Calculated properties

[MACE-MPA-0 (machine-learned potential)] TiIrGe (P-62m): heat of formation = -0.69 eV per atom
[r2SCAN meta-GGA] Ag3InSe2 (No. 155), at the lattice parameters of Ag3AuSe2: electronic DOS in a window of about ±0.2 eV centered on the Fermi energy = 0.590 states/eV per atom
[MACE-MPA-0 (machine-learned potential)] SiC2N4 (No. 224): volume per atom = 21.2 Å³ per atom
[HISS] tellurobismuthite (Bi2Te3), +2.4% axial strain in the [0001] direction: computed smallest direct gap = 1.133 eV, hole effective mass mh* harmonically averaged over directions = 0.250 m_e [observed: unstrained Bi2Te3 (R-3m): smallest direct gap 0.18 eV, hole mass 0.21 m_e (300 K)]
[r2SCAN meta-GGA] Ag3Zn2F7 (I4/mmm): hole effective mass mh* harmonically averaged over directions = 4.090 m_e
[r2SCAN meta-GGA] Mg3TaAu4 (No. 123), at the lattice parameters of Mg3HfAu4: electronic DOS in a window of about ±0.2 eV centered on the Fermi energy = 0.426 states/eV per atom, GH = 35.30 GPa, aggregate Young's modulus Y (VRH) = 93.95 GPa, stiffness matrix element C11 = 110.5 GPa, stiffness matrix element C12 = 82.19 GPa, stiffness matrix element C13 = 81.73 GPa
[HSE12s] C6H9N3Se2 (No. 4): computed energy gap = 1.79 eV
[r2SCAN+D3(BJ)] Pb4H6Cl10Si4 (P-1), at 4.5 GPa: computed smallest direct gap = 1.804 eV
[r2SCAN meta-GGA] weberite-type Gd3NbO7 (No. 20): maximum spin magnetic moment on a single atom = 6.751 μ_B
[MS-PBEl] UPdSb2 (P4/nmm) (remark: doubtful: the cells may be in different spin or electronic states, so their differences needn't come from the stated change): electronic DOS in a window of about ±0.4 eV centered on the Fermi energy = 1.675 states/eV per atom, maximum spin magnetic moment on a single atom = 1.927 μ_B
[r2SCAN+SOC] MgV3N (No. 221), at the lattice parameters of MgTi3N: electronic DOS in a window of about ±0.2 eV centered on the Fermi energy = 0.736 states/eV per atom, maximum spin magnetic moment on a single atom = 1.326 μ_B, magnitude of the largest atomic orbital magnetic moment = 0.031 μ_B
[HSE06 hybrid DFT] ZrNbIr10 (No. 12): computed energy gap = 0.00 eV